When La16AgBiIn14O48 [P1, no. 1] is calculated with r²SCANh, the net magnetization is 0.00 μB/atom.
We ran r²SCAN+D3 on Ti20S21 [Pmm2, no. 25] and found that its net magnetization is 0.00 μB/atom.